Calculated properties

antimony substituted for silicon at site 1 (next to 1 Ge and 3 Si) in atomic plane 5 of wide sample 2 of an amorphous Ti0.50(Si,Ge)0.50 contact on Si0.5Ge0.5 | a tunnelling model on HSE06 + SOC | log base 10 of the area-specific contact resistance in Ω cm²: -9.16
As substituting for Ge in the film of an amorphous Ti0.50(Si,Ge)0.50 contact on Si0.5Ge0.5 (site 3, 1 Ti and 3 Ge neighbors, sample 11) | a tunnelling model on r²SCAN (VASP, relaxed) | log base 10 of the area-specific contact resistance in Ω cm²: -8.83
phosphorus dopant replacing silicon at site 1 of atomic plane 5 (coordinated by 4 Si) at the interface between silicon and amorphous Co0.50Si0.50, sample 1 | a tunnelling model on r²SCAN (our DFT code, unrelaxed) | log base 10 of the area-specific contact resistance in Ω cm²: -9.47
gallium replacing silicon at site 1 (surrounded by 3 Ge and 1 Si) in atomic layer 3 of sample 4 of an amorphous Ti0.50(Si,Ge)0.50 contact on Si0.5Ge0.5 | a tunnelling model on r²SCAN (VASP, relaxed) | log base 10 of the area-specific contact resistance in Ω cm²: -9.24